First-principles data

compound & space group & system & method & remark & surface energy γ [J/m²] & experimental value \\
\hline
Co & P63/mmc & (3-1-20) surface, unreconstructed, terrace ending in a close pair of planes, vicinal to (10-10), lowest-energy edge termination in PBEsol, whose least coordinated atom is Co with 7 neighbours & r2SCAN+rVV10 on rescaled PBEsol geometries & not checked against measurements & 2.82 & Co (Fm-3m): mean surface energy = 1.95 J/m² (solid at melting point) \\